PtSi51 (space group #1) was studied in r2SCAN, where its V/N equals 20.1 Å^3/atom.
AgCoS2 (space group #160) was studied in r2SCAN+rVV10, where its enthalpy of formation equals -0.37 eV/atom.
Ni4Sb (space group #12) was studied in r2SCAN (remark: the magnetic order is undecided), where its maximum on-site magnetic moment equals 0.36 μ_B, its magnetisation μ_0M equals 0.11 T, its magnitude of the spin polarisation P at the Fermi energy equals 35 % and its energy advantage of parallel spin alignment over the best alternative arrangement equals -0.1 meV per magnetic atom.
cubic BN, doped with 10^18.8 cm⁻³ Be, grown at 1400 °C with anion share 1 was studied in VASP (PBEsol with hybrid band edges), where its log₁₀(p/cm⁻³) equals 16.33, its common logarithm of the compensating charge per cubic centimetre equals 16.13 and its thermodynamic supersaturation equals 0.674 eV.